Simulation summary

crystal; space group; system; method; work function Φ [eV]
(101̄2)-oriented Sc₅Si₃ surface; No. 193; -; r2SCAN meta-GGA; 3.72
(121)-oriented Ni₄Sn surface; No. 74; -; r2SCAN meta-GGA; 4.72
(101̄2)-oriented Sc₂BiP surface; No. 194; -; r²SCAN+rVV10; 3.33
(401̄)-oriented TiW₄ surface; No. 12; -; r2SCAN meta-GGA; 4.83
(112̄2)-oriented Ta₅Si₃N surface; No. 193; -; r2SCAN meta-GGA; 4.26
(010)-oriented Li₂Cd₅O₅ surface; No. 38; -; r2SCAN meta-GGA; 3.92
(101̄)-oriented K₂Cr₃Te₆ surface; No. 12; -; r²SCAN+rVV10; 4.49
(101̄0)-oriented Ba₃CaSi₈ surface; No. 155; -; r2SCAN meta-GGA; 3.30
(0001)-oriented Sc₂N surface; No. 166; -; DFT (PBEsol); 4.32
(120)-oriented LiSc₄Ge₄ surface; No. 62; -; r2SCAN meta-GGA; 3.65
Cr3N2; R-3c; (20-25) surface; r2SCAN meta-GGA; 3.76
(132)-oriented SmCuIn₂ surface; No. 63; -; r2SCAN meta-GGA; 3.88
(101)-oriented KAu₃In₄ surface; No. 123; -; r²SCAN+rVV10; 3.41
Nb6Si5; Ibam; (101) surface; r2SCAN meta-GGA; 4.09
(010)-oriented Ta₃Nb₇ surface; No. 12; -; r2SCAN meta-GGA; 4.65
(310)-oriented La₃SbO surface; No. 221; -; r²SCAN+rVV10; 2.78